* InGaZnO4 (amorphous, low density, 5.53 g/cm³), In atom (bonded to 5 O; 2.52 Å from the defect) at interstitial H (charge -1; as a hydroxyl; nearest metals In at 2.5 Å, In at 2.7 Å, Ga at 2.9 Å, In at 3.0 Å and Ga at 3.0 Å): r2SCAN (remark: such values missed their lab check, which had only other elements; a learned potential made the glass; it may ionize in a larger cell; metals trap two of the electrons, and in HSE06 such forms are almost never as stable as charge +1; the sign means little, as η is near 1) ¹¹⁵In quadrupole coupling C_Q (eQV_zz/h) -216 MHz, EFG asymmetry parameter η 0.91